Computed values

β-Si3N4(0001) with 6.0 NH2 and 6.0 NH per nm², N atom (in C4H12N2Sb; bonded to 2 C and Sb; one of 2 alike) of the adsorbed product of the step N-H* + Sb(NMe2)3 → N-Sb(NMe2)2* + HNMe2, coverage 0.67 per nm²
functional: r2SCAN ΔSCF on r2SCAN+rVV10 geometries
remark: not checked against measurements; the product may have lower forms; less sure, as electrons probably drifted into a level that the hole pulls down
core-level N 1s binding-energy shift (relative to N bonded to 2 C and Sb in gaseous Sb(NMe2)3): -1.08 eV
final-state (screening) part of the N 1s shift (relative to N bonded to 2 C and Sb in gaseous Sb(NMe2)3): -0.78 eV

aqueous cleavage of the Si-O bond of Si-OH at a bridgehead of the cage Si(OSiH2O)3SiH (a cluster model of SiO2) by H3PO4, 1 M etchant, 3 more waters treated explicitly, associative channel
functional: PBE0-D3(BJ)/SMD//B3LYP-D4
remark: this method missed its lab check; in ωB97M-V/SMD it lies below a neighboring minimum, so is no barrier from that side
Gibbs energy ΔG of transition state 2 (transfer of hydrogen) relative to the infinitely separated reactants at 25 °C: 55.7 kJ mol⁻¹

cubic ScAl (space group Pm-3m, No. 221), Cd diffusion by exchange with a vacancy, Al-substitutional, in a pair with V_Al, rich limits at Δμi = 0 or zero vacancy formation energy, whichever is reached first, without other compounds
functional: PBEsol on r2SCAN geometries
remark: the same calculation in r2SCAN missed its lab check; the whole cell distorts, so it may depend on the cell's size; an upper bound; diffusion in real samples may be far faster
Q with thermal equilibrium vacancies (Sc-rich limit): 3.19 eV
Q with thermal equilibrium vacancies (Al-rich limit): 4.12 eV

pristine Cu(100), Co atom (in C6H5CoO; bonded to 6 C, and to 4 Cu of the surface) of the adsorbed product of the step CoCp(CO)2 → Co(C5H5)(CO)* + CO*, 0.99 nm⁻² coverage
functional: RPBE ΔSCF on r2SCAN+rVV10 geometries
remark: its lab check passed, but had no case like this; its calibration, in a metal, may not carry over; the product may have lower forms; less sure for a transition metal in a compound
Co 2p3/2 core-level binding energy relative to EF (calibrated against one experimental peak): 778.72 eV

a-Sc2O3, reaction Sc-O + HF → Sc-F + H-O of one molecule with one Sc-O bond, at one 2.11 Å bond picked for a low product, with the attacked Sc bonded to 6 O, and the leaving O to 4 Sc at angles of 101°, 104° and 113° to the bond, in the product
functional: r2SCAN+rVV10
remark: a learned potential made the glass; other bonds change too; the molecule falls apart with no barrier; the attacked bond doesn't fully break
Sc···O separation of the attacked centre and the leaving atom: 2.23 Å
distance from the molecule-derived F to the attacked Sc site: 2.08 Å
distance between the attacking molecule's fluorine and the transferring hydrogen: 3.53 Å
separation between the departing oxygen and the hydrogen being transferred: 1.04 Å

association complex formed by AlHCl2 and BH3 in the gas phase before they exchange ligands to yield AlH2Cl and BH2Cl, S = 0
functional: ωB97M-V//ωB97X-D3(BJ)
remark: not checked against measurements
relative enthalpy ΔH at 298 K (isolated reactants taken as zero): -145.7 kJ mol⁻¹

4H-silicon carbide, nearest-neighbor B_C–F_i pair, 4H polytype, charge -1, spin 1/2, on the quasi-cubic site of C, about Cs symmetry, nucleus: C with 4 Si at 1.87 to 1.89 Å, 3.02 Å from the atom with the most spin, mean of 2 alike
functional: r2SCAN on HSE06 geometries
remark: this charge is never the stable one
spin density integrated over the atom's Voronoi cell: 0.032 electrons

monoclinic hafnia (space group P21/c, No. 14), nearest-neighbor C_O–Si_Hf pair, O site surrounded by 4 Hf atoms averaging 2.20 Å away, m_tot(q = -1) = 1 μB, m_tot(q = -2) = 0 μB
functional: DD-r2SCAN + one-dimensional multiphonon theory with HSE06 coupling
remark: one charge is never the lowest (negative U); such values missed their lab check badly, and real capture can be far faster
direct multiphonon electron capture cross-section at 300 K, charge state -1: 3e-22 cm²

SiF4 on the Si-terminated RhSi(011) surface (MnP type, axes b < a < c) with a precoverage of 15.2 Si per nm², 1.58 nm² surface supercell
functional: rev-vdW-DF2
r_max(F–Si), adsorbate-internal bonds: 1.58 Å

Fe_6 adsorbed on pristine rutile TiO2(110), lowest-lying isomer found, unreacted with the support
functional: r2SCAN+rVV10
remark: this method missed its lab check; depends on the slab's thickness
Eb/n relative to isolated adatoms (positive = attractive): 0.59 eV
energy to remove one atom from the cluster as an isolated adatom: 0.59 eV
excess energy per atom relative to the bulk metal: 1.47 eV
binding energy per atom relative to free atoms (positive = bound): 3.42 eV
fragmentation energy into adsorbed clusters of 4 and 2 atoms: 0.98 eV
fragmentation energy into adsorbed clusters of 3 and 3 atoms: 1.18 eV

Ge(100)-(2×1), with one H on each dimer atom, etch step (*Ge)2(*GeH)Ge(OH) + H2O(g) + H2O(g) → (*Ge)2Ge(OH)2 + *GeH2 + H2O(g) (H2O breaking the Ge-Ge dimer bond, with a second H2O as the proton's relay), 1.28 nm² cell
functional: HSE06-D3(BJ)//r2SCAN+rVV10 with a ωB97M-V cluster correction
remark: not checked against measurements
coadsorption energy E_coads of both reactant molecules (negative = bound): -0.87 eV
ΔE (separated reactants → separated products): -0.27 eV
reaction energy ΔEr (free reactants to adsorbed products, desorption excluded): -0.60 eV
desorption energy of the gas-phase product: 0.34 eV

Ni at the Σ9 (114)[1-10] symmetric tilt boundary in face-centred cubic Rh, substitutional (Rh replaced), solute loading 3.26 atoms per nm²
functional: r2SCAN
remark: the functionals differ on the solute's moment
Ni impurity moment: 0.78 μ_B

amorphous In-Ga oxide (In:Ga = 1:1), O atom (bonded to 1 In and 2 Ga at 1.79 to 2.09 Å), defect-free, quenched sample 7
functional: r2SCAN
remark: such values missed their lab check; a learned potential made the glass
¹⁷O quadrupolar coupling constant C_Q: 4.86 MHz
EFG asymmetry parameter η: 0.21

a-InGaZnO (In:Ga:Zn = 3:2:1), O atom (bonded to 1 In, 1 Ga and 1 Zn; 3.99 Å from the defect) at interstitial H (charge +1; as a hydroxyl; nearest metals Zn at 2.4 Å, In at 2.5 Å, Zn at 2.5 Å, Ga at 2.6 Å and Zn at 2.7 Å)
functional: r2SCAN
remark: such values missed their lab check; a learned potential made the glass
¹⁷O quadrupolar coupling constant C_Q: 5.42 MHz
EFG asymmetry parameter η: 0.64

tetragonal magnesium fluoride (space group P42/mnm, No. 136), rutile-type lattice, shear plane (001), shear direction [010], with relaxation of all other stresses
functional: r2SCAN
shortest Mg–F bond length at peak stress among bonds present in the unstrained crystal: 1.94 Å
max. Mg-F interatomic distance at max. stress (zero-strain neighbor list): 2.11 Å

bare Si(100), with buckled dimers (p(2×2)), C atom (bonded to 3 H and Pt; C-Pt 2.12 Å; one of 2 alike) of intact adsorbed Pt(MeCp)Me3, coverage 0.85 per nm²
functional: HSE06 ΔSCF on r2SCAN+rVV10 geometries
remark: not checked against measurements; partly dissociated, with a bond stretched by over 18%; at best metastable, as a reacted form is lower
core-level C 1s binding-energy shift (relative to C bonded to 3 H and Pt in gaseous Pt(MeCp)Me3): -1.23 eV

aqueous cleavage of the Ge-O bond of Ge(GeH3)3-OH (a cluster model of germanium) by HF2⁻, 1 M etchant, 3 more waters treated explicitly, associative channel
functional: PBE0-D3(BJ)/SMD//B3LYP-D4
remark: this method missed its lab check; no saddle was found, so a constrained structure stands in for it; in ωB97M-V/SMD it lies below a neighboring minimum, so is no barrier from that side
relative Gibbs energy of TS1 (Ge-F formation, 25 °C, separated reactants taken as zero): 44.9 kJ mol⁻¹

clean AlN(0001) (2×2) Al-adatom surface, reaction PH3(g) → PH2* + H* (dissociative adsorption; PH2 goes to the Al rest atom and H to the Al adatom) at an adatom and the nearest rest atom (bare Al and bare Al), 1.00 nm² surface cell
functional: rev-vdW-DF2//r2SCAN+rVV10
remark: not checked against measurements
adsorption energy prior to reaction (negative values indicate binding): -1.29 eV

amorphous In-Zn oxide (In:Zn = 1:5), O atom (bonded to 1 In and 3 Zn; to 1 In and 4 Zn without the defect; 3.26 Å from the defect) at interstitial H (charge -1; as a hydroxyl; nearest metals Zn at 2.3 Å, Zn at 2.3 Å, Zn at 2.6 Å, In at 2.6 Å and In at 2.6 Å)
functional: HSE06 on r2SCAN geometries
remark: such values missed their lab check; a learned potential made the glass; metals trap two of the electrons, and in HSE06 such forms are almost never as stable as charge +1
¹⁷O quadrupolar coupling constant C_Q: -2.66 MHz

non-centrosymmetric orthorhombic Pca21 ZrO2 with Se on 1.56% of the anion positions, stress: 0, cell: Zr32O63Se, polarization switching: homogeneous, path: via tetragonal
functional: PBEsol
remark: the same calculation in r2SCAN+rVV10 missed its lab check; the tetragonal structure is distorted; real films switch at far lower fields
intrinsic coercive field from the maximum slope of the switching path, forward: 14.2 MV/cm
backward intrinsic coercive field (maximum-slope estimate from the switching path): 20.1 MV/cm

Ir substituting for one Ti atom 4.5 Å beneath the Si-terminated (021) surface of C49-TiSi2, lattice parameters a < c < b
functional: BEEF-vdW on rescaled rev-vdW-DF2 geometries
remark: the same calculation in rev-vdW-DF2 missed its lab check on pure metals; the real surface would probably be partly covered by its own adatoms
Ir_Ti defect formation energy with chemical potentials from solid Ir and solid Ti: 2.13 eV

Al2O3 film on (0001)-oriented 4H-SiC, Si atom (bonded to 1 H at 1.79 Å and 4 C at 1.90 to 1.95 Å; bonded to the added H; 5.8 Å into the 4H-SiC from the interface at the Si face (0001) of 4H-SiC) at interstitial H (charge -1; 5.2 Å into the 4H-SiC from the interface at the Si face (0001) of 4H-SiC) in a stack
functional: PBEsol ΔSCF on HSE06 geometries
remark: atoms' shifts narrowly missed their lab check; one small model of the interface; the frozen core made Si's shifts 12% too large in test molecules
change in the same atom's Si 2p binding energy on introducing the defect: -0.49 eV
initial-state contribution to the Si 2p core-level shift relative to the same atom without the defect: -0.43 eV
Si 2p ΔBE, final-state part (with defect minus without, same atom): -0.06 eV

SiO2(101) (α-cristobalite, 4.9 single silanols/nm²), band of the symmetric Si-C stretch of CH3 bonded to Si (one mode per cell) at the reacting site after the step Hf-O-H* + SiMe3(NMe2) → Hf-O-SiMe3* + HNMe2 (earlier: HfCl4 binds at O-H and loses Cl as HCl, then H2O replaces the grafted group's Cl with OH, releasing HCl (three times)), 1.6 nm² supercell
functional: PBEsol
remark: another conformer than in r2SCAN+rVV10; the product may have lower forms
mean length of the bonds involved in the stretch: 1.868 Å

dicobalt hexacarbonyl tert-butylacetylene adsorbed on Ir(111), with a quarter layer of O in fcc hollows (2×2), non-dissociative adsorption, θ = 0.98 nm⁻²
functional: r2SCAN+rVV10
remark: at best metastable, as a reacted form is lower in r2SCAN+rVV10
net Bader charge of the adsorbate: -0.13 e
change in work function on adsorption (ΔΦ): -0.78 eV